Computed values

Crystal	Case	Method	Remark	Result
hydroxylated α-cristobalite SiO2(101) (single silanols, 4.9 OH/nm²)	band of the antisymmetric deformation of CH3 bonded to C (4 modes per cell) at the reacting site after the step O-H* + Ru(EtCp)(dmpd) → O-Ru(dmpd)* + EtCpH (dmpd = 2,4-dimethylpentadienyl), slab model with a cell area of 1.6 nm²	PBEsol	such values missed their lab check in r2SCAN+rVV10; the product may have lower forms	harmonic vibrational frequency (intensity-weighted average) 1406 cm⁻¹
β-Si3N4(0001) surface terminated with 6.0 NH2 and 6.0 NH per nm²	band of the Si-N stretch of NH2 bonded to Hf and Si (mixed with the Si-N stretch of NH bonded to Hf and Si; symmetric Si-N stretch of N bonded to Hf and two Si; the higher in wavenumber of 2 such; 2 modes per cell) at the reacting site after the step N-H* + N-HfCl3* → (N)2HfCl2* + HCl (earlier: HfCl4 binds at N-H and loses Cl as HCl), slab model with a cell area of 1.5 nm²	PBEsol	such values missed their lab check in r2SCAN+rVV10; another conformer than in r2SCAN+rVV10; the product may have lower forms	harmonic vibrational frequency (intensity-weighted average) 798 cm⁻¹
Mo(110) (clean)	gain peak (mostly the C-H stretch of CH2 bonded to three Mo) in the infrared difference spectrum (after less before, reacting groups only, field normal to the surface, 20 cm-1 line width) of the step Me* → CH2* + H* (earlier: Me is adsorbed alone), slab model with a cell area of 1.1 nm²	r2SCAN+rVV10	such values missed their lab check in r2SCAN+rVV10; the product may have lower forms	ω_harm 3035 cm⁻¹
bare monoclinic HfO2(-111)	band of the Hf-O stretch of O bonded to three Hf and Mo (mixed with the Mo-O stretch of O bonded to three Hf and Mo; one mode per cell) at the reacting site after the step MoCl5 → MoCl4* + Cl*, 1.3 nm² cell	r2SCAN+rVV10	such values missed their lab check in r2SCAN+rVV10; the product may have lower forms; less sure, as it couples to atoms that were held	ω_harm 519 cm⁻¹